Al6N5Sb in Cm, no. 8 was studied in GGA-PBE, where its mean density of states in a window of roughly ±0.4 eV centred on EF equals 0.120 states/eV per atom. skutterudite NaCo4Sb12 was studied in GGA-PBEsol, where its mean density of states in a window of roughly ±0.4 eV centred on EF equals 0.365 states/eV per atom. Within LDA, MnCu2 in Pnma, no. 62 is found to have a mean density of states in a window of roughly ±0.4 eV centred on EF of 0.725 states/eV per atom and a maximum spin magnetic moment on a single atom of 3.062 μ_B. Within RPBE, MoSn3S8 in R-3m (-1.2% biaxial strain in the (11-20) plane) (remark: doubtful: the run may have ended in a false, metastable or unconverged electronic or spin state) is found to have a mean density of states in a window of roughly ±0.4 eV centred on EF of 0.477 states/eV per atom and a maximum spin magnetic moment on a single atom of 0.000 μ_B.